First-principles data

| Crystal | Symmetry | System | Method | Result |
|---|---|---|---|---|
| Y₃Ru₂In | Cmcm, No. 63 | (001)-oriented surface | r2SCAN+rVV10 | specific surface energy 1.51 J m-2 |
| CaBi₂O(BO₃)₂ | Pnma, No. 62 | - | a fit to the RPA's screening (on r2SCAN's bands) | inverse screening length 1.35 Å⁻¹ |
| TlZn₂RhSe₄ | R3̄m, No. 166 | - | r2SCAN | net magnetization 0.00 μB per atom |
| Li₅Mo₇Si₄N₁₈ | P3m1, No. 156 | (0001)-oriented surface | PBEsol | specific surface energy 0.01 J m-2 |
| MnFe4CoSb4 | I-4 | - | r2SCAN | cell volume per atom 18.8 Å^3/atom |
| Bi₄GaGe₄O₁₄(AsO₄) | P1̄, No. 2 | - | r2SCANh | net magnetization 0.00 μB per atom |
| BiInO₃ | Pnma, No. 62 | - | HSE06 | calculated minimum vertical gap between the valence and conduction bands 3.87 eV; bandgap calculated with spin–orbit coupling (SOC) 3.42 eV |
| Cu3HfO4 | C2/m | - | r2SCAN | mass density 6.90 g cm⁻³; energy relative to competing phases 100 meV/atom; atomization energy per atom 5.39 eV per atom |
| ceria (CeO₂) | - | - | r2SCAN+U | net magnetization 0.00 μB per atom |
| Ba₅LaAu₂Sc₃O₁₀ | Cmcm, No. 63 | - | r2SCAN | cell volume per atom 19.2 Å^3/atom |
| Sr₇Sn₁₀As₁₂ | C2/m, No. 12 | - | r2SCAN+rVV10 | ΔHf -0.75 eV per atom |
| Fr₂PbO₂ | P1̄, No. 2 | - | r2SCAN | net magnetization 0.00 μB per atom |